First-principles data

Within r²SCAN, Cu3SeSCl2 (space group C2) is found to have an E_form of -0.3 eV atom⁻¹.
Within PET-MAD-S 1.6+D3(BJ) (machine-learned potential), Cs3KNa2P3H3 (space group R3) is found to have an E_form of -0.4 eV atom⁻¹.
Within HSE, HfFePtAl (space group F-43m) (remark: doubtful: it includes the strain energy of another functional's geometry) is found to have an E_form of -0.7 eV atom⁻¹.
Ba2Lu2O5 (space group C2/m) was studied in r²SCAN, where its E_form equals -3.4 eV atom⁻¹.
Si5Ge4Sn (space group C2) was studied in r²SCAN, where its E_form equals 0.0 eV atom⁻¹.
Within SOGGA, Zr3Au3Cu2 (space group P-62m) (remark: doubtful: it includes the strain energy of another functional's geometry) is found to have an E_form of -0.4 eV atom⁻¹.
ZrTiNb2Mn8 (space group P3m1) was studied in AM05 (remark: doubtful: it includes the strain energy of another functional's geometry), where its E_form equals -0.2 eV atom⁻¹.
Within PET-OMAD-S (machine-learned potential), TaRu2Ge (space group I4/mmm) is found to have an E_form of -0.4 eV atom⁻¹.
Au4Cu2Li3 (space group C2/m) was studied in GGA-PBEsol, where its E_form equals -0.3 eV atom⁻¹.
Within HSE, AlSiO3 (space group P-31m) is found to have an E_form of -2.7 eV atom⁻¹.
CaPb2SnTeS3 (space group Pm) was studied in AM05 (remark: doubtful: it includes the strain energy of another functional's geometry), where its E_form equals -0.8 eV atom⁻¹.
Sc2AlIn3N6 (space group P31m) was studied in PET-MAD-S 1.6 (machine-learned potential), where its E_form equals -0.9 eV atom⁻¹.
Zr2FeSi2 (space group P4/mbm) was studied in BEEF-vdW (remark: doubtful: it includes the strain energy of another functional's geometry), where its E_form equals -0.7 eV atom⁻¹.
Mg8Si3Ge (space group Pm-3m) was studied in GGA-PBEsol, where its E_form equals -0.2 eV atom⁻¹.
Within SCAN+rVV10, a sheet of WSnS4 (space group C2/m) (1 layer thick) (remark: doubtful: it includes the strain energy of another functional's geometry) is found to have an E_form of -0.3 eV atom⁻¹.
Within GGA-PBEsol, Al3B3N3SbP2 (space group P31m) is found to have an E_form of -0.6 eV atom⁻¹.